Simulation summary

With r2SCAN+U, with HSE06's ε∞, we obtain for manganese titanate-I a highest zone-centre phonon wavenumber with the longitudinal-optical (LO) correction of 763 cm^-1. With r2SCAN, with HSE06's ε∞, we obtain for M-gadolinium tantalate a highest zone-centre phonon wavenumber with the longitudinal-optical (LO) correction of 832 cm^-1. With r2SCAN, with HSE06's ε∞, we obtain for Ca3Mn2O7 [No. 36] a highest zone-centre phonon wavenumber with the longitudinal-optical (LO) correction of 808 cm^-1. With r2SCAN, with HSE06's ε∞, we obtain for orthorhombic gadolinium scandate a highest zone-centre phonon wavenumber with the longitudinal-optical (LO) correction of 697 cm^-1.